Computed values

ZrNbMn₂ (space group I4₁/amd), FM spin arrangement | DFT (PBEsol) | DOS near E_F (about ±0.4 eV) 0.874 states/eV per atom | DOS spin polarization near E_F -16.42 % | maximum site-projected spin moment 0.277 μ_B
NbSe₂ (space group P6₃/mmc), +3% uniaxial strain parallel to [1-100] | vdW-DF-cx | DOS near E_F (about ±0.4 eV) 0.643 states/eV per atom
MnCo₈Pt₂Pd (space group Amm2) | hybrid DFT (HSE06) | DOS near E_F (about ±0.4 eV) 0.248 states/eV per atom | DOS spin polarization near E_F -31.88 % | maximum site-projected spin moment 4.104 μ_B
Zr5Se6Te4 (space group P-3m1), +1% biaxial strain in the (0001) plane | hybrid DFT (HSE06) | DOS near E_F (about ±0.4 eV) 0.168 states/eV per atom
FePbGe (space group Pbcm) | DFT (PBEsol) | DOS near E_F (about ±0.4 eV) 0.737 states/eV per atom | DOS spin polarization near E_F -27.74 % | maximum site-projected spin moment 1.697 μ_B | total energy with respect to the Ima2-ordered phase -61.25 meV atom⁻¹
CeY₃Rh₄P₄ (space group C2), biaxial ε_∥ = -1%, (001) plane | r2SCAN+rVV10 (remark: doubtful: the average over energy may be far from the value at the Fermi level itself, and can even change the other way) | DOS near E_F (about ±0.4 eV) 0.825 states/eV per atom
Y₃ZnGa₂ (space group I4/mmm), biaxial ε_∥ = -3%, (001) plane | DFT (PBEsol) | DOS near E_F (about ±0.4 eV) 0.599 states/eV per atom | elastic strain energy 11.25 meV atom⁻¹ | average of the two in-plane principal stresses (tension taken as positive) -2.399 GPa
LaFe4Al8 (space group I4/mmm), at 5 GPa | PBEsol+SOC | DOS near E_F (about ±0.4 eV) 0.625 states/eV per atom | maximum site-projected spin moment 1.487 μ_B | largest single-atom μ_orb (magnitude) 0.049 μ_B